1. Sr2MnWO6 (space group P21/c): r2SCAN+U bandgap pressure coefficient α_P -49.1 meV/GPa, calculated volume deformation potential of the band gap a_V 6.84 eV, calculated derivative of the smallest direct gap with respect to ln V 6.81 eV, logarithmic volume derivative of the magnetic moment 0.11, bulk modulus 139 GPa
2. rhombohedral AgBiSe2 (space group R-3m): r2SCAN meta-GGA bandgap pressure coefficient α_P -13.8 meV/GPa, calculated volume deformation potential of the band gap a_V 0.84 eV, calculated derivative of the smallest direct gap with respect to ln V 0.43 eV, bulk modulus 61.0 GPa
3. WSe2 (space group P-6m2): r2SCAN+rVV10 bandgap pressure coefficient α_P -112 meV/GPa, calculated volume deformation potential of the band gap a_V 3.23 eV, calculated derivative of the smallest direct gap with respect to ln V -1.03 eV, bulk modulus 28.9 GPa; vs experiment: WSe2 (P63/mmc): bulk modulus 72 GPa
4. C2H7O8PSr (space group P21/c): r2SCAN+rVV10 bandgap pressure coefficient α_P -14.2 meV/GPa, calculated volume deformation potential of the band gap a_V 0.59 eV, calculated derivative of the smallest direct gap with respect to ln V 0.23 eV, bulk modulus 41.6 GPa
5. Mg3ZnO4 (space group Pm-3m): r2SCAN meta-GGA bandgap pressure coefficient α_P 32.8 meV/GPa, calculated volume deformation potential of the band gap a_V -5.68 eV, calculated derivative of the smallest direct gap with respect to ln V -9.28 eV, bulk modulus 173 GPa
6. NiAl₂O₄ (space group No. 8): r2SCAN+U bandgap pressure coefficient α_P -2.7 meV/GPa, calculated volume deformation potential of the band gap a_V 0.60 eV, calculated derivative of the smallest direct gap with respect to ln V 0.64 eV, logarithmic volume derivative of the magnetic moment 0.03, bulk modulus 221 GPa
7. Rb₂MnSe₂ (space group No. 72): r2SCAN+rVV10 bandgap pressure coefficient α_P 136 meV/GPa, calculated volume deformation potential of the band gap a_V -3.32 eV, calculated derivative of the smallest direct gap with respect to ln V -3.17 eV, logarithmic volume derivative of the magnetic moment 0.12, bulk modulus 24.4 GPa
8. Cs₃CdBr₅ (space group No. 140): r2SCAN+rVV10 bandgap pressure coefficient α_P 53.0 meV/GPa, calculated volume deformation potential of the band gap a_V -0.72 eV, calculated derivative of the smallest direct gap with respect to ln V -0.71 eV, bulk modulus 13.5 GPa